According to r2SCAN+rVV10, S-for-Se substitution in a suspended 2H Janus WSSe monolayer has a ground-state charge for electron chemical potential at midgap of 0.00 e.

At the PBEsol + Boltzmann transport with a constant mean free path level, trigonal PtTe2 (platinum ditelluride) (P-3m1) (r2SCAN-relaxed structure) (remark: the same calculation in r2SCAN missed its lab check; without dispersion, so weakly bound layers or chains may lie too far apart) shows a 295 K ordinary Hall coeff. (low field, B along a, − for electrons, + for holes) of -9.00 ×10⁻¹⁰ m³/C, a weak-field ordinary Hall constant at 295 K for a c-axis field (positive if hole-like) of -7.38 ×10⁻¹⁰ m³/C and a low-field ordinary Hall constant at 295 K, averaged over field directions (positive if hole-like) of -8.46 ×10⁻¹⁰ m³/C.